Simulation summary

* AlN, Li_Al, charge +1, spin 3/2, about C3v symmetry, nucleus: Al with 4 N at 1.87 to 1.92 Å, 1.92 Å from the atom with the most spin, mean of 3 alike: PBEsol on HSE06 geometries e²qQ/h of ²⁷Al 5.37 MHz, N↑ − N↓ in the atom's Voronoi cell 0.003 electrons